{"compound": "Mo2KO4", "space_group": "P-1, triclinic", "system": "temperature: 900, bands: hse06, carriers: electrons, doping: 19", "method": "strained cells' stresses (r2SCAN)", "longitudinal modulus, as AMSET was given it [GPa]": 159}
{"compound": "VHgO3", "space_group": "P-1, triclinic", "system": "carriers: holes", "method": "HSE06 with spin-orbit coupling where it matters, at 300 K", "density-of-states mass of the holes in HSE06 [mₑ]": 1.22}
{"compound": "AlGeO3", "space_group": "P-3, trigonal", "method": "hybrid DFT (HSE06)", "calculated band gap [eV]": 4.6}
{"compound": "HfTeSe", "space_group": "P2/m, monoclinic", "system": "temperature: 300, bands: hse06, doping: 20", "method": "Boltzmann transport at a constant relaxation time (r2SCAN's bands fitted to HSE06's, with spin-orbit coupling)", "peak power factor with holes at 300 K for 10 fs [μW/(cm K²)]": 6.0, "peak power factor with holes at 300 K for 10 fs along the best axis [μW/(cm K²)]": 14.1, "ratio of the best axis's peak power factor with holes at 300 K to the worst axis's at that doping": 421.4}